Task: estimate the VASP (PBEsol, Makov-Payne) result for fourfold vacancy beside La in HfO2 at Δμ(O) = −4.1 eV.
Answer: first-electron lattice relaxation energy E_rel 0.984 eV and optical trap depth of the first electron 2.49 eV

Task: estimate the VASP (PBEsol, Makov-Payne) result for H on a 4-fold site with a neighboring Ga atom in Y₂O₃ for Δμ(O) = −3 eV.
Answer: first-electron lattice relaxation energy E_rel 1.33 eV, optical trap depth of the first electron 2.07 eV and correlation energy (U) -0.472 eV

Q: What does our DFT code (r²SCAN, Freysoldt) give for O_3c vacancy with one Ge neighbor in ZrO₂ under Δμ(O) = −2 eV?
A: The first-electron lattice relaxation energy E_rel is 1.54 eV, the optical trap depth of the first electron is 3.18 eV, the correlation energy (U) is -0.468 eV and the binding energy E_bind is 0.496 eV.